Simulation summary

compound	space group	case	theory	remark	result	lab value
9R-ZnS	R3m	-	SOGGA	-	compression modulus 81 GPa	ZnS (sphalerite, F-43m): bulk modulus = 77.1 GPa (298 K, adiabatic)
C26H8I2F14N2O4	P-1	-	r²SCAN+D3(BJ)	doubtful: two programs disagree under rVV10	conduction-band effective mass 3.38 mₑ	-
K2In2S3Te	C2	-	PBEsol	-	theoretical VBM–CBM gap 1.77 eV	-
Cu2CdGeSe2Te2	Fmm2	-	PBEsol	-	theoretical VBM–CBM gap 0.00 eV	-
platinous bromide (PtBr2)	Pa-3	-	PBEsol	-	theoretical VBM–CBM gap 0.00 eV	-
RbPbRhF6	F-43m	-	r2SCAN	-	cell volume per atom 14.7 Å^3/atom	-
RbGeO	I4/mmm	-	r2SCAN	-	near-Fermi-level density of states (DOS, window half-width ≈ 0.2 eV) 0.177 states/eV per atom	-
Ru2CoAgAl6	Amm2	-	HSE06	-	near-Fermi-level density of states (DOS, window half-width ≈ 0.2 eV) 0.265 states/eV per atom	-
Nb2MoPt	P4/mmm	-	r2SCAN	-	ρ_calc 11.84 g cm⁻³; mean nearest-neighbor separation 2.775 Å; lattice parameter a 3.275 Å; lattice constant c 6.237 Å; average Pt-site bond length (8 nearest neighbors) 2.825 Å	-
Co5GaC2	Immm	-0.5% biaxial strain in the (001) plane	HSE06	-	magnetic moment per atom 0.23 μB/atom	-
Bi4S3Te3	Cm	+3% biaxial strain in the (0001) plane	r²SCAN+D3(BJ)	-	cell volume per atom 31.0 Å^3/atom	-
Rb2InAsBr6	R-3	-	LDA	doubtful: it includes the strain energy of another functional's geometry	heat of formation -1.26 eV atom⁻¹	-
RbScSSe	R3m	-	r2SCAN	-	heat of formation -1.93 eV atom⁻¹	-
caesium silver bismuth bromide (Cs2AgBiBr6)	Fm-3m	+1% biaxial strain in the (111) plane	PBEsol	-	cell volume per atom 35.3 Å^3/atom	-
CaMnAu2	Fm-3m	-	WC	-	theoretical VBM–CBM gap 0.00 eV	-
L12 TiIr3	-	at 6 GPa	TPSS	-	near-Fermi-level density of states (DOS, window half-width ≈ 0.2 eV) 0.665 states/eV per atom; average v_F 4.850 10⁵ m/s	-
Ru4IrCoSi2	P-4m2	-	LDA	-	magnetic moment per atom 0.01 μB/atom	-
Zn2In2S2Se3	P-3m1	-	PET-MAD-S 1.6+D3(BJ) (machine-learned potential)	without LO-TO splitting	top zone-centre optical mode 378 1/cm	-
TaCoSi	Pnma	-	r2SCAN	-	lattice parameter a 6.184 Å; b lattice parameter 3.631 Å; lattice constant c 6.976 Å; ρ_calc 11.36 g cm⁻³; mean nearest-neighbor separation 2.384 Å	-
Ca2CuO3	Immm	at 20 GPa	WC	-	near-Fermi-level density of states (DOS, window half-width ≈ 0.2 eV) 0.109 states/eV per atom	-
TaNi2B4	Immm	at 3 GPa	PBEsol	-	cell volume per atom 8.4 Å^3/atom	-
Ca4PbBi2O2	Pmm2	-	SevenNet-0+D3(BJ) (machine-learned potential)	-	compression modulus 52 GPa	-
W6IrRh	Pm-3	-	rev-vdW-DF2	-	theoretical VBM–CBM gap 0.00 eV	-
MnBAsO	Pmc2_1	at 3 GPa	HSE12	-	magnetic moment per atom 0.06 μB/atom	-
FePd6Sb	P4/mmm	-	LDA	-	cell volume per atom 14.6 Å^3/atom	-
K3TeO4F	P-43m	-	PBEsol	-	theoretical VBM–CBM gap 3.00 eV	-
ZrIrCo4	F-43m	+1.5% uniaxial strain along [001]	PET-OMat-S (machine-learned potential)	-	E_strain 1.761 meV atom⁻¹; axial stress under uniaxial loading (tensile positive) 2.857 GPa	-
V5RhSi2	P-4m2	-	PBEsol	-	heat of formation -0.62 eV atom⁻¹	-
Ti2Rh2Co2ZnAl	Pmmm	-	HSE03	-	near-Fermi-level density of states (DOS, window half-width ≈ 0.4 eV) 0.478 states/eV per atom	-
Y2Zr2S7	C2/m	-	HSE06	-	ρ_calc 3.096 g cm⁻³; mean nearest-neighbor separation 2.480 Å; lattice parameter a 8.057 Å; b lattice parameter 11.69 Å; lattice constant c 6.719 Å; conventional-cell β 97.59 °	-
TiZr2Cu	P4mm	on the lattice of TiMo2Cu	LAK	-	near-Fermi-level density of states (DOS, window half-width ≈ 0.2 eV) 1.220 states/eV per atom; average v_F 3.206 10⁵ m/s	-
B1 thallous chloride	-	+2% biaxial strain in the (110) plane, other dimensions held	PBEsol	-	mean nearest-neighbor separation 3.197 Å; smallest first-neighbour distance of thallium 3.197 Å; longest Tl–X distance (X = first-shell neighbor) 3.228 Å	-